Calculated properties

amorphous TiZnOx (Ti:Zn = 80:20)
functional: r²SCAN+rVV10
remark: a learned potential made the glass
volumetric mass density: 4.197 g/cm^3
modulus of elasticity: 112.429 GPa
average cation coordination number: 5.389
mean bond length ⟨d⟩: 1.946 Å
E_form: -3.057 eV atom⁻¹

amorphous Sn–As–Te (11 at.% Sn, 14 at.% As and 75 at.% Te)
functional: r²SCAN+rVV10
remark: a learned potential made the glass
density d: 5.72 g/cm^3